DFT results

MgCrO4 in No. 63 (same cell size and shape as MgMoO4) was studied in HSE06 hybrid DFT, where its calculated band gap Eg equals 3.5 eV.

Within DFT (PBEsol), ScS2 in No. 12 (same cell size and shape as LuS2) is found to have a calculated band gap Eg of 1.4 eV.